First-principles data

fluorinated monoclinic HfO2(001), with 7.6 bridging F per nm², surface Hf atom (bonded to 4 O and 2 F, and to Cl of the adsorbate; 1.1 Å below the adsorbate-free surface's top heavy atom) beside intact adsorbed ZrCl4, coverage 0.95 per nm²
functional: PBEsol ΔSCF on r²SCAN+rVV10 geometries
remark: its lab check passed, but had no case like this; one of several forms of this termination; the surface is metastable, as it has a lower form; less sure for a transition metal in a compound
core-level Hf 4f7/2 binding-energy shift (relative to the substrate's own line): 0.41 eV